Calculated properties

With r²SCAN, we obtain for Sc replacing Ba (Sc_Ba) in orthorhombic BaY2O4 in Cmcm, no. 63 (substituted fraction x = 1/4) an energy of substitution of 1.1 eV.
With r2SCAN+D3(BJ)-ATM, we obtain for Ca replacing La (Ca_La) in tetragonal LaScZn2 in P4/mmm, no. 123 (substituted fraction x = 1/8) an energy of substitution of 0.1 eV.
Calculations on P replacing As (P_As) in monoclinic InAsS in P21/m, no. 11 (substituted fraction x = 1/8) with r²SCAN yield an energy of substitution of 0.2 eV.
With MACE-MPA-0 (machine-learned potential), we obtain for Sc replacing Zr (Sc_Zr) in monoclinic Tl2PbZrSe4 in C2/c, no. 15 (substituted fraction x = 1/4) an energy of substitution of -0.4 eV.
Calculations on Si replacing Al (Si_Al) in cubic Sc6Al2CO in Fm-3m, no. 225 (substituted fraction x = 1/8) with r2SCAN+D3(BJ)+SOC yield an energy of substitution of -0.3 eV.
With LDA, we obtain for Hf substituting for Ti in TiNb6Ga in Amm2 (1 in 4) (remark: doubtful: it includes the strain energy of another functional's geometry) an energy of substitution of 0.2 eV.
Calculations on As replacing Co (As_Co) in trigonal Co2AlSi2 in P-3m1, no. 164 (substituted fraction x = 1/12) with r²SCAN yield an energy of substitution of 3.8 eV.
With LDA, we obtain for Pb replacing Sn (Pb_Sn) in trigonal Ba3TiSn2O9 in P-3m1, no. 164 (substituted fraction x = 1/4) (remark: doubtful: it includes the strain energy of another functional's geometry) an energy of substitution of 2.9 eV.
With LDA, we obtain for Br replacing S (Br_S) in orthorhombic Mg4STe3 in Pmn21, no. 31 (substituted fraction x = 1/4) (remark: doubtful: it includes the strain energy of another functional's geometry) an energy of substitution of 1.9 eV.
Calculations on Cu replacing Mg (Cu_Mg) in tetragonal BaCa2Mg in P4/mmm, no. 123 (substituted fraction x = 1/8) with GGA-PBEsol yield an energy of substitution of 0.4 eV.
Calculations on Cl replacing C (Cl_C) (site 1 of 2) in 4H-SiC in P63mc, no. 186 (substituted fraction x = 1/16) with PET-MAD-S 1.6 (machine-learned potential) yield an energy of substitution of 3.7 eV.
With PET-MAD-S 1.6 (machine-learned potential), we obtain for In replacing Ga (In_Ga) in trigonal GaAl3N2P2 in P3m1, no. 156 (substituted fraction x = 1/4) an energy of substitution of 0.5 eV.
Calculations on Mo replacing Mn (Mo_Mn) in orthorhombic YMnGe in Pnma, no. 62 (substituted fraction x = 1/8) with GGA-PBEsol yield an energy of substitution of 0.5 eV.
With GGA-PBEsol, we obtain for Ge replacing C (Ge_C) (next to 4 Si) in trigonal Ta2TiSi2C5 in P3m1, no. 156 (substituted fraction x = 1/15) an energy of substitution of 1.1 eV.
With r2SCAN+rVV10, we obtain for Si substituting for Co in B2 TiCo in Pm-3m (1 in 16) (remark: doubtful: it includes the strain energy of another functional's geometry) an energy of substitution of -0.4 eV.
Calculations on Ge substituting for Al (next to 3 Ag, 5 Al and 5 Cu) in AgCu2Al5 in Cm (1 in 15) with GGA-PBEsol yield an energy of substitution of 0.6 eV.
Calculations on Ga replacing Zn (Ga_Zn) in tetragonal TiCu4ZnAl2 in P4/mmm, no. 123 (substituted fraction x = 1/4) with SG4 (remark: doubtful: it includes the strain energy of another functional's geometry) yield an energy of substitution of 0.0 eV.
Calculations on Au replacing Ti (Au_Ti) in L12 TiPt3 in Pm-3m, no. 221 (substituted fraction x = 1/8) with PET-OMat-S (machine-learned potential) yield an energy of substitution of 2.7 eV.
With PET-MAD-S 1.6 (machine-learned potential), we obtain for Ag replacing Ru (Ag_Ru) (site 2 of 3) in monoclinic Ru5Rh2Al7 in P2/m, no. 10 (substituted fraction x = 1/10) an energy of substitution of 0.6 eV.
Calculations on Zn replacing C (Zn_C) in monoclinic Ag2CO3 (substituted fraction x = 1/6) with r²SCAN (remark: doubtful) yield an energy of substitution of 3.1 eV.
Calculations on Ru replacing Fe (Ru_Fe) in hexagonal FePd3 in P63/mmc, no. 194 (substituted fraction x = 1/6) with HSE (remark: doubtful: it includes the strain energy of another functional's geometry) yield an energy of substitution of 1.3 eV.
With r²SCAN, we obtain for Ca substituting for Mg in MgRhSb in F-43m (1 in 8) an energy of substitution of -0.2 eV.
Calculations on Si replacing Al (Si_Al) in monoclinic AgAl4 in C2/m, no. 12 (substituted fraction x = 1/24) with SevenNet-l3i5 (machine-learned potential) (remark: doubtful: it relaxed to a cell whose proportions differ from the given one's by over 8%) yield an energy of substitution of 0.4 eV.
Calculations on Zn replacing Ca (Zn_Ca) in cubic CaF2 (substituted fraction x = 1/8) with r²SCAN yield an energy of substitution of 5.6 eV.
With HSE, we obtain for Mo substituting for Cr in LaCr2Si2C in P4/mmm (1 in 8) (remark: doubtful) an energy of substitution of -5.0 eV.
With GGA-PBEsol, we obtain for Ag replacing Pt (Ag_Pt) (4-fold site) in tetragonal Sr2RuPt3Ge4 in P-4m2, no. 115 (substituted fraction x = 1/9) (remark: doubtful: it relaxed to a cell whose proportions differ from the given one's by over 8%) an energy of substitution of 1.7 eV.
Calculations on Mn substituting for Mo (site 2 of 2) in Mo2AlC in R3m (1 in 14) with MACE-MPA-0 (machine-learned potential) yield an energy of substitution of 0.2 eV.
With HSE, we obtain for Sn replacing Ga (Sn_Ga) (next to 8 Ga and 4 Mn) in tetragonal Mn2Ga3 in P4/m, no. 83 (substituted fraction x = 1/18) (remark: doubtful: it includes the strain energy of another functional's geometry) an energy of substitution of 0.3 eV.
With r2SCAN+rVV10, we obtain for Cr substituting for Mo in TaWMo2Se8 in P-6m2 (1 in 6) an energy of substitution of 1.2 eV.
With GGA-PBEsol, we obtain for Mn substituting for Ir in Mg6IrBi2 in P31m (1 in 6) an energy of substitution of 1.9 eV.
With HSE, we obtain for Be replacing Bi (Be_Bi) in tetragonal Bi2O2Te in I4/mmm, no. 139 (substituted fraction x = 1/10) an energy of substitution of -1.0 eV.
Calculations on Li replacing Ta (Li_Ta) in cubic TaCo2 in Fd-3m, no. 227 (substituted fraction x = 1/8) with PET-OMat-S (machine-learned potential) yield an energy of substitution of 1.0 eV.